Calculated properties

r2SCAN+rVV10 predicts that the etch step (*O)2SiF2 + HF(g) + NH3(g) → (*O)SiF3 + *OH + NH3(g) (HF breaking the Si-O back bond, with NH3 as the proton's relay) on amorphous SiO₂ with an areal fluorine density of 4.1 atoms/nm² (at the silicon atom that originally has 1.56 and 1.58 Å Si-F bonds and 1.60 and 1.61 Å Si-O bonds, losing the 1.61 Å bond, 1.45 nm² per cell) (remark: one patch of a glass that a learned potential made; one site of one small amorphous model; the surface is metastable, as it has a lower form) has a length of the new Si-F bond in the product of 1.57 Å and a length of the new O-H bond in the product of 0.96 Å.

r2SCAN+rVV10 predicts that the etch step (*Ge)(*Si)(*SiH)SiF + HF(g) + H2O(g) → (*Si)(*SiH)SiF2 + *GeH + H2O(g) (HF breaking the Si-Ge back bond, with H2O as the proton's relay; Ge in place of one of the site's Si neighbours) on Si(100)(2×1)-H, one H atop each dimer atom (lateral cell area of 1.18 nm²) has a length of the new Si-F bond in the product of 1.60 Å and a length of the new Ge-H bond in the product of 1.54 Å.